{"compound": "AsBi4ClTe4", "space_group": "#12", "system": "2D sheet, 1L", "method": "DFT-LDA", "electron affinity χ [eV]": 4.84}
{"compound": "Al5P4As", "space_group": "R3m", "system": "(11-20) surface, 3.9 Å film", "method": "DFT-LDA", "electron affinity χ [eV]": 3.93}
{"compound": "chalcopyrite AGSe", "system": "(110) surface plane, 8.6 Å slab", "method": "DFT (PBE)", "electron affinity χ [eV]": 4.36}
{"compound": "ordered Mg0.75Zn0.25O", "space_group": "#166", "system": "(11-20) surface plane, 7.5 Å slab", "method": "HSE06 hybrid DFT", "electron affinity χ [eV]": 2.81}
{"compound": "Ga2In2SSe3", "space_group": "#8", "system": "2D sheet, 2L", "method": "PBE+D3(BJ)", "remark": "doubtful", "electron affinity χ [eV]": 4.75}
{"compound": "cotunnite-type calcium fluoride", "system": "(010) surface plane, 5.5 Å slab", "method": "vdW-DF-C09", "electron affinity χ [eV]": 0.83}
{"compound": "zinc-blende indium antimonide", "space_group": "#216", "system": "(110) surface plane, 14.1 Å slab", "method": "DFT (PBE)", "electron affinity χ [eV]": 4.12, "experimental value": "electron affinity = 4.59 eV (single crystal, (110) face, photoelectric threshold minus gap)"}
{"compound": "ZrO2 (zirconium dioxide)", "space_group": "#62", "system": "(010) surface plane, 8.0 Å slab", "method": "HSE06 hybrid DFT", "electron affinity χ [eV]": 2.38, "experimental value": "ZrO2 (phase not stated): electron affinity = 2.5 eV"}
{"compound": "BP (boron phosphide)", "space_group": "#42", "system": "2D sheet, 2L", "method": "r2SCAN+rVV10", "electron affinity χ [eV]": 4.37}
{"compound": "akimotoite (magnesium metasilicate)", "system": "(11-20) surface plane, 9.4 Å slab", "method": "r2SCAN meta-GGA", "electron affinity χ [eV]": 2.58}
{"compound": "PbSSnTe", "space_group": "#160", "system": "(11-20) surface plane, 8.6 Å slab", "method": "r2SCAN meta-GGA", "electron affinity χ [eV]": 3.58}
{"compound": "CuInSSe", "space_group": "#156", "system": "(11-20) surface plane, 8.0 Å slab", "method": "DFT (PBE)", "electron affinity χ [eV]": 4.49}